1. amorphous InGaZnO4 (cooled at 3 K/ps), O atom (bonded to 1 In, 1 Ga and 2 Zn; 3.94 Å from the defect) at an O vacancy (charge 0; the missing O was bonded to 3 Ga; nearest metals Ga at 1.7 Å, Ga at 1.9 Å, Ga at 2.4 Å, Ga at 2.8 Å and Zn at 3.3 Å): HSE06 on r2SCAN geometries (remark: such values missed their lab check; a learned potential made the glass) oxygen-17 quadrupolar coupling C_Q -2.89 MHz
2. amorphous In-Ga-Zn oxide (In:Ga:Zn = 3:1:2), O atom (bonded to 2 In and 1 Ga at 1.84 to 2.10 Å), defect-free, quenched sample 4: HSE06 on r2SCAN geometries (remark: such values missed their lab check; a learned potential made the glass) oxygen-17 quadrupolar coupling C_Q 5.11 MHz
3. a-InGaZnO (In:Ga:Zn = 2:2:1), O atom (bonded to 1 In and 2 Ga; 2.80 Å from the defect) at interstitial H (charge -1; as H on metal; nearest metals In at 1.9 Å, In at 2.0 Å, Ga at 2.8 Å, Ga at 3.0 Å and In at 3.3 Å): HSE06 on r2SCAN geometries (remark: such values missed their lab check; a learned potential made the glass; usually not the lowest form at this charge) oxygen-17 quadrupolar coupling C_Q 5.07 MHz
4. amorphous Ga-Zn oxide (Ga:Zn = 5:1), O atom (bonded to 3 Ga and 1 Zn; 2.57 Å from the defect) at an O vacancy (charge 0; the missing O was bonded to 3 Ga; nearest metals Ga at 1.4 Å, Ga at 1.5 Å, Ga at 2.1 Å, Ga at 3.2 Å and Ga at 3.3 Å): LAK on r2SCAN geometries (remark: such values missed their lab check; a learned potential made the glass) oxygen-17 quadrupolar coupling C_Q 1.30 MHz
5. amorphous In-Ga-Zn oxide (In:Ga:Zn = 2:1:1), O atom (bonded to 1 In and 2 Ga; to 1 In, 2 Ga and 1 Zn without the defect; 2.60 Å from the defect) at interstitial H (charge -1; as a hydroxyl; nearest metals Ga at 2.4 Å, Zn at 2.6 Å, Ga at 2.6 Å, Ga at 2.6 Å and In at 2.9 Å): HSE06 on r2SCAN geometries (remark: such values missed their lab check; a learned potential made the glass; the structure isn't a minimum in HSE06; metals trap two of the electrons, and in HSE06 such forms are almost never as stable as charge +1; includes a lasting rearrangement of the glass) oxygen-17 quadrupolar coupling C_Q 5.87 MHz
6. a-InGaZnO (In:Ga:Zn = 1:3:2), O atom (bonded to 2 Ga and 1 Zn at 1.85 to 2.01 Å), pristine structure from quench run 2: r2SCAN with semicore states (remark: such values missed their lab check; a learned potential made the glass) oxygen-17 quadrupolar coupling C_Q 4.32 MHz
7. amorphous Ga2O3, O atom (neighbours Ga at 1.87 Å (which has 4 O), Ga at 1.91 Å (4 O), Ga at 1.94 Å (4 O); 2.06 Å from the defect) at an O vacancy (charge +2; the missing O was bonded to 3 Ga; nearest metals Ga at 1.9 Å, Ga at 2.0 Å, Ga at 2.1 Å, Ga at 2.7 Å and Ga at 2.9 Å): r²SCAN (remark: such values missed their lab check; a learned potential made the glass) oxygen-17 quadrupolar coupling C_Q 6.89 MHz, quadrupolar asymmetry 0.18
8. indium gallium oxide (amorphous, 1 In per 2 Ga), O atom (bonded to 2 In and 1 Ga; 3.73 Å from the defect) at interstitial H (charge +1; as a hydroxyl; nearest metals Ga at 2.5 Å, In at 2.6 Å, In at 2.6 Å, In at 2.9 Å and In at 2.9 Å): r²SCAN (remark: such values missed their lab check; a learned potential made the glass; includes a lasting rearrangement of the glass) oxygen-17 quadrupolar coupling C_Q 4.81 MHz, quadrupolar asymmetry 0.29
9. a-InGaZnO (In:Ga:Zn = 4:2:3), O atom (bonded to 4 In at 2.18 to 2.21 Å), pristine structure from quench run 4: r2SCAN with semicore states (remark: such values missed their lab check; a learned potential made the glass) oxygen-17 quadrupolar coupling C_Q 1.47 MHz
10. a-InGaZnO (In:Ga:Zn = 3:1:1), O atom (bonded to 3 In and 1 Ga; 3.12 Å from the defect) at interstitial H (charge -1; as a hydroxyl; nearest metals In at 2.7 Å, In at 2.7 Å, In at 2.9 Å, In at 3.0 Å and Ga at 3.0 Å): LAK on r2SCAN geometries (remark: such values missed their lab check; a learned potential made the glass; metals trap two of the electrons, and in HSE06 such forms are almost never as stable as charge +1; the sign means little, as η is near 1) oxygen-17 quadrupolar coupling C_Q -1.23 MHz
11. indium zinc oxide (amorphous, 1 In per 5 Zn), O atom (bonded to 2 In and 2 Zn at 1.97 to 2.35 Å), pristine structure from quench run 2: r2SCAN with semicore states (remark: such values missed their lab check; a learned potential made the glass) oxygen-17 quadrupolar coupling C_Q -2.05 MHz
12. a-InGaZnO (In:Ga:Zn = 2:1:2), O atom (bonded to 2 Ga and 1 Zn; 3.49 Å from the defect) at an O vacancy holding one H (charge -1; as H on metal; the missing O was bonded to 1 In, 1 Ga and 1 Zn; nearest metals Ga at 1.8 Å, Zn at 2.0 Å, In at 2.5 Å, Zn at 3.0 Å and Zn at 3.3 Å): HSE06 on r2SCAN geometries (remark: such values missed their lab check; a learned potential made the glass; it may ionize in a larger cell; metals trap two of the electrons, and in HSE06 such forms are almost never as stable as charge +1; includes a lasting rearrangement of the glass; the sign means little, as η is near 1) oxygen-17 quadrupolar coupling C_Q -4.12 MHz